Calculations on W at an interstitial site (W_i) in baddeleyite-type HfO2 (charge +1, spin 1/2, about C1 symmetry, nucleus: W with 6 O at 2.09 to 2.21 Å and 4 Hf at 2.59 to 2.84 Å, part of the defect and with the most spin) with PBEsol on HSE06 geometries (remark: transition-metal guests' couplings missed their lab check; the orbital term is left out, and may be large; the isotropic part lacks core polarization) yield an anisotropic ¹⁸³W hyperfine coupling constant b (A∥ = a + 2b) of 17.5 MHz.

Calculations on Ga-site W (W_Ga) in beta-Ga2O3 (charge +2, spin 1/2, on the Ga site with 6 O at a mean 2.00 Å, about Cs symmetry, nucleus: W with 6 O at 1.91 to 2.07 Å, part of the defect and with the most spin) with HSE06 (remark: transition-metal guests' couplings missed their lab check; the orbital term is left out, and may be large; the isotropic part lacks core polarization; in a test radical the isotropic part was over 25% off the all-electron value) yield an anisotropic ¹⁸³W hyperfine coupling constant b (A∥ = a + 2b) of -35.2 MHz.

Calculations on interstitial W in 4H-SiC in P63mc (4H polytype, charge +3, spin 1/2, about Cs symmetry, nucleus: W with 6 C at 1.98 to 2.48 Å and 5 Si at 2.25 to 2.50 Å, part of the defect and with the most spin) with r2SCAN on HSE06 geometries (remark: transition-metal guests' couplings missed their lab check; the orbital term is left out, and may be large; the isotropic part lacks core polarization; in a test radical the isotropic part was over 25% off the all-electron value) yield an anisotropic ¹⁸³W hyperfine coupling constant b (A∥ = a + 2b) of -13.8 MHz.